Simulation summary

amorphous In-Zn oxide (In:Zn = 1:5), O atom (bonded to 1 In and 3 Zn; 3.47 Å from the defect) at two interstitial H from a split H2 (charge 0; as one H on metal and a hydroxyl; the metals nearest to either H are Zn at 1.7 Å, Zn at 1.7 Å, Zn at 2.3 Å, Zn at 2.4 Å and Zn at 2.6 Å) / DFT (r2SCAN) (remark: not checked against measurements; a learned potential made the glass; with the core hole its sign may differ) / ΔE$_{B}$(O 1s, initial state) with respect to the pristine-film O average 0.56 eV / O 1s binding energy shift in the initial-state approximation, relative to the same atom without the defect 0.25 eV
amorphous indium-gallium oxide (3:1 In:Ga), O atom (bonded to 2 In and 1 Ga; to 1 In and 2 Ga without the defect; 2.62 Å from the defect) at interstitial H (charge -1; as a hydroxyl; nearest metals In at 2.6 Å, In at 2.6 Å, In at 2.7 Å, In at 2.7 Å and In at 3.1 Å) / DFT (r2SCAN) (remark: not checked against measurements; a learned potential made the glass; metals trap two of the electrons, and in HSE06 such forms are almost never as stable as charge +1; includes a lasting rearrangement of the glass; without the cell's charged background, about 0.2 eV higher per unit of positive charge; with the core hole its sign may differ) / ΔE$_{B}$(O 1s, initial state) with respect to the pristine-film O average -0.29 eV / O 1s binding energy shift in the initial-state approximation, relative to the same atom without the defect -0.35 eV
amorphous In-Ga-Zn oxide (In:Ga:Zn = 4:1:1), O atom (bonded to 2 In and 2 Ga; 3.96 Å from the defect) at an O vacancy holding two H (charge 0; as two H on metals; the missing O was bonded to 3 In and 1 Zn; nearest metals In at 2.2 Å, Zn at 2.2 Å, In at 2.3 Å, In at 2.5 Å and Ga at 3.2 Å) / DFT (r2SCAN) (remark: not checked against measurements; a learned potential made the glass; with the core hole its sign may differ) / ΔE$_{B}$(O 1s, initial state) with respect to the pristine-film O average 0.24 eV / O 1s binding energy shift in the initial-state approximation, relative to the same atom without the defect -0.05 eV
InGaZnO$_{4}$ quenched into the amorphous state at 3 K ps⁻¹, O atom (bonded to 3 In and 1 Ga; 2.26 Å from the defect) at interstitial H (charge -1; as a hydroxyl; nearest metals Zn at 2.5 Å, In at 2.6 Å, In at 2.7 Å, In at 2.7 Å and In at 2.7 Å) / DFT (r2SCAN) (remark: not checked against measurements; a learned potential made the glass; metals trap two of the electrons, and in HSE06 such forms are almost never as stable as charge +1; includes a lasting rearrangement of the glass; without the cell's charged background, about 0.2 eV higher per unit of positive charge; with the core hole its sign may differ) / ΔE$_{B}$(O 1s, initial state) with respect to the pristine-film O average 0.32 eV / O 1s binding energy shift in the initial-state approximation, relative to the same atom without the defect -0.06 eV
amorphous In-Ga-Zn oxide (In:Ga:Zn = 1:4:1), O atom (neighbours Ga at 1.93 Å (which has 3 O), Ga at 1.93 Å (4 O), Zn at 1.96 Å (4 O), In at 2.53 Å (6 O); 2.78 Å from the defect) at an O vacancy holding one H (charge +1; as H on metal; the missing O was bonded to 1 In, 2 Ga and 1 Zn; nearest metals Ga at 1.8 Å, In at 2.3 Å, Ga at 2.8 Å, Zn at 2.9 Å and Zn at 3.2 Å) / DFT (r2SCAN) (remark: not checked against measurements; a learned potential made the glass; without the cell's charged background, about 0.2 eV higher per unit of positive charge; with the core hole its sign may differ) / ΔE$_{B}$(O 1s, initial state) with respect to the pristine-film O average 0.92 eV / O 1s binding energy shift in the initial-state approximation, relative to the same atom without the defect 1.46 eV
amorphous gallium-zinc oxide (2:1 Ga:Zn), O atom (bonded to 2 Ga and 1 Zn; 3.99 Å from the defect) at an O vacancy with one H 3.5 Å away (charge -1; as H on metal; the missing O was bonded to 2 Ga and 1 Zn; the metals nearest to the vacant site are Ga at 1.3 Å, Ga at 1.8 Å, Zn at 2.1 Å, Ga at 3.2 Å and Ga at 3.5 Å) / DFT (r2SCAN) (remark: not checked against measurements; a learned potential made the glass; metals trap two of the electrons; without the cell's charged background, about 0.2 eV higher per unit of positive charge; with the core hole its sign may differ) / ΔE$_{B}$(O 1s, initial state) with respect to the pristine-film O average -0.52 eV / O 1s binding energy shift in the initial-state approximation, relative to the same atom without the defect -0.26 eV
amorphous In-Ga-Zn oxide (In:Ga:Zn = 1:1:4), O atom (bonded to 1 In and 3 Zn; to 1 In and 2 Zn without the defect; 2.58 Å from the defect) at interstitial H (charge -1; as H on metal; nearest metals Zn at 1.6 Å, Zn at 1.7 Å, In at 2.9 Å, In at 2.9 Å and Zn at 3.0 Å) / DFT (r2SCAN) (remark: not checked against measurements; a learned potential made the glass; usually not the lowest form at this charge; without the cell's charged background, about 0.2 eV higher per unit of positive charge; with the core hole its sign may differ) / ΔE$_{B}$(O 1s, initial state) with respect to the pristine-film O average 0.01 eV / O 1s binding energy shift in the initial-state approximation, relative to the same atom without the defect 0.07 eV
a-InGaZnO (In:Ga:Zn = 2:3:1), O atom (neighbours Ga at 1.88 Å (which has 4 O), Zn at 2.09 Å (4 O), In at 2.21 Å (5 O), Ga at 2.23 Å (5 O); 2.1 Å from the defect) at an O vacancy (charge +2; the missing O was bonded to 1 In and 2 Ga; nearest metals In at 2.0 Å, Ga at 2.3 Å, Ga at 2.5 Å, Ga at 3.5 Å and Ga at 3.7 Å) / DFT (r2SCAN) (remark: not checked against measurements; a learned potential made the glass; includes a lasting rearrangement of the glass; without the cell's charged background, about 0.2 eV higher per unit of positive charge; with the core hole its sign may differ) / ΔE$_{B}$(O 1s, initial state) with respect to the pristine-film O average 1.48 eV / O 1s binding energy shift in the initial-state approximation, relative to the same atom without the defect 0.39 eV
amorphous In-Zn oxide (In:Zn = 1:2), O atom (bonded to 3 In and 1 Zn; to 3 In without the defect; 3.51 Å from the defect) at interstitial H (charge +1; as a hydroxyl; nearest metals Zn at 2.3 Å, In at 2.5 Å, In at 2.6 Å, In at 2.8 Å and In at 2.9 Å) / DFT (r2SCAN) (remark: not checked against measurements; a learned potential made the glass; without the cell's charged background, about 0.2 eV higher per unit of positive charge; with the core hole its sign may differ) / ΔE$_{B}$(O 1s, initial state) with respect to the pristine-film O average -0.04 eV / O 1s binding energy shift in the initial-state approximation, relative to the same atom without the defect 0.11 eV
a-InGaZnO (In:Ga:Zn = 5:1:6), O atom (bonded to 2 In and 2 Zn; 3.17 Å from the defect) at an O vacancy (charge 0; the missing O was bonded to 3 In and 1 Zn; nearest metals Zn at 1.6 Å, In at 2.1 Å, In at 2.3 Å, In at 2.8 Å and In at 2.9 Å) / DFT (r2SCAN) (remark: not checked against measurements; a learned potential made the glass; with the core hole its sign may differ) / ΔE$_{B}$(O 1s, initial state) with respect to the pristine-film O average -0.61 eV / O 1s binding energy shift in the initial-state approximation, relative to the same atom without the defect -0.15 eV
amorphous indium-zinc oxide (1:1 In:Zn), O atom (bonded to 1 In and 3 Zn; 3.42 Å from the defect) at interstitial H (charge +1; as a hydroxyl; nearest metals In at 2.4 Å, Zn at 2.4 Å, In at 2.7 Å, Zn at 2.7 Å and In at 2.7 Å) / DFT (r2SCAN) (remark: not checked against measurements; a learned potential made the glass; without the cell's charged background, about 0.2 eV higher per unit of positive charge; with the core hole its sign may differ) / ΔE$_{B}$(O 1s, initial state) with respect to the pristine-film O average 0.49 eV / O 1s binding energy shift in the initial-state approximation, relative to the same atom without the defect 0.15 eV
a-InGaZnO (In:Ga:Zn = 2:1:2), O atom (bonded to 1 In, 1 Ga and 2 Zn; 3.56 Å from the defect) at interstitial H (charge -1; as a hydroxyl; nearest metals In at 2.7 Å, Zn at 2.7 Å, Zn at 2.7 Å, Ga at 2.9 Å and Zn at 3.0 Å) / DFT (r2SCAN) (remark: not checked against measurements; a learned potential made the glass; metals trap two of the electrons, and in HSE06 such forms are almost never as stable as charge +1; includes a lasting rearrangement of the glass; without the cell's charged background, about 0.2 eV higher per unit of positive charge; with the core hole its sign may differ) / ΔE$_{B}$(O 1s, initial state) with respect to the pristine-film O average 0.04 eV / O 1s binding energy shift in the initial-state approximation, relative to the same atom without the defect -0.35 eV
amorphous In-Ga-Zn oxide (In:Ga:Zn = 10:1:1), O atom (bonded to 3 In; 3.64 Å from the defect) at interstitial H (charge -1; as H on metal; nearest metals Zn at 1.9 Å, Ga at 2.0 Å, In at 2.1 Å, In at 3.1 Å and In at 3.1 Å) / DFT (r2SCAN) (remark: not checked against measurements; a learned potential made the glass; usually not the lowest form at this charge; without the cell's charged background, about 0.2 eV higher per unit of positive charge; with the core hole its sign may differ) / ΔE$_{B}$(O 1s, initial state) with respect to the pristine-film O average -0.48 eV / O 1s binding energy shift in the initial-state approximation, relative to the same atom without the defect -0.03 eV
amorphous In2O3, O atom (bonded to 4 In; 2.46 Å from the defect) at interstitial H (charge -1; as a hydroxyl; nearest metals In at 2.6 Å, In at 2.7 Å, In at 2.8 Å, In at 2.8 Å and In at 2.9 Å) / DFT (r2SCAN) (remark: not checked against measurements; a learned potential made the glass; metals trap two of the electrons, and in HSE06 such forms are almost never as stable as charge +1; includes a lasting rearrangement of the glass; without the cell's charged background, about 0.2 eV higher per unit of positive charge; with the core hole its sign may differ) / ΔE$_{B}$(O 1s, initial state) with respect to the pristine-film O average -0.03 eV / O 1s binding energy shift in the initial-state approximation, relative to the same atom without the defect 0.01 eV
amorphous gallium-zinc oxide (5:1 Ga:Zn), O atom (bonded to 3 Ga; 3.21 Å from the defect) at an O vacancy with one H 4.0 Å away (charge +1; as H on metal; the missing O was bonded to 3 Ga; the metals nearest to the vacant site are Ga at 1.7 Å, Ga at 2.1 Å, Ga at 2.4 Å, Ga at 3.0 Å and Ga at 3.4 Å) / DFT (r2SCAN) (remark: not checked against measurements; a learned potential made the glass; includes a lasting rearrangement of the glass; without the cell's charged background, about 0.2 eV higher per unit of positive charge; with the core hole its sign may differ) / ΔE$_{B}$(O 1s, initial state) with respect to the pristine-film O average -0.17 eV / O 1s binding energy shift in the initial-state approximation, relative to the same atom without the defect 0.34 eV
amorphous indium-gallium oxide (1:1 In:Ga), O atom (bonded to 2 In and 1 Ga; 2.61 Å from the defect) at an O vacancy (charge 0; the missing O was bonded to 1 In and 2 Ga; nearest metals Ga at 1.5 Å, In at 1.6 Å, Ga at 2.6 Å, Ga at 3.3 Å and In at 3.4 Å) / DFT (r2SCAN) (remark: not checked against measurements; a learned potential made the glass; with the core hole its sign may differ) / ΔE$_{B}$(O 1s, initial state) with respect to the pristine-film O average 0.32 eV / O 1s binding energy shift in the initial-state approximation, relative to the same atom without the defect 0.32 eV